Calculated properties

At the DFT-PBE level, Rb2MnS2 (Ibam) shows a ΔHf of -1.01 eV atom⁻¹.
At the DFT-PBE level, zircon-type ThSiO4 shows a theoretical density of 6.54 g/cm³, a signed distance to the hull of all other phases (positive above) of -11 meV atom⁻¹ and a cohesive energy of 7.23 eV atom⁻¹. When it is measured, the density is 6.696 g/cm³ (thorite, X-ray).
At the DFT-r2SCAN level, RhAsS (P2_13) shows a G of 102 GPa and a Young's modulus (Y) of 252 GPa.
At the r2SCAN+rVV10 level, Rb2GeTeO6 (P-31c) shows a magnetic moment of 0.00 μ_B/atom.
At the DFT-r2SCAN level, LiBi2OsO6 (P2_1/c) shows an atomic volume of 12.4 Å^3/atom.
According to PBEsol+DMFT at 600 K, CrI2 (C2/m) has a proportion of states on the magnetic ions at the poorer edge of the DMFT band gap, defined as 0 if the gap is absent or set by a broad band of 56 % and a mean long-time local moment on chromium in dynamical mean-field theory of 4.1 μB.
At the DFT-PBEsol level, fluorite-type ScH2 (Fm-3m) shows a theoretical density of 2.96 g/cm³ and a DOS at the Fermi level of 0.23 per eV per atom. In experiments on ScH2 (Fm-3m), the density is 2.851 g/cm³ (CaF2 type, 298 K).
According to DFT-r2SCAN, Rb2Co3S4 (Ibam) has a magnetic moment of 0.00 μ_B/atom.
According to r2SCAN+U, Cs2Co2O5 (Cmc2_1) has a ΔHf of -1.21 eV atom⁻¹.
At the r2SCAN+U level, Mn2SnCl6 (Pnnm) shows a calculated energy band gap of 3.54 eV.
At the DFT-r2SCAN level, Ca3AlN3 (C2/m) shows a ΔHf of -1.18 eV atom⁻¹.
According to an optimally tuned hybrid (PBE-based), BeO (P6_3mc) has a calculated smallest vertical gap minus fundamental gap at the optimally tuned hybrid level of 0.00 eV, a tuned short-range exact-exchange admixture of 37.1 % and a second central moment of the Wannier function used in the tuning procedure of 0.81 Å².
At the DFT-PBE level, Rh2As3 (Pbcn) shows a ΔHf of -0.32 eV atom⁻¹.
According to DFT-HSE06, Li3SbS4 (P-43m) has a calculated direct gap Eg^dir of 2.54 eV, a theoretical density of 2.60 g/cm³ and a signed distance to the hull of all other phases (positive above) of 25 meV atom⁻¹.
According to r2SCAN+U, Li2SnO3 (C2/m) has an atomic volume of 9.9 Å^3/atom.
According to DFT-r2SCAN, ZrNb2N (P4/nmm) has a magnetic moment of 0.00 μ_B/atom.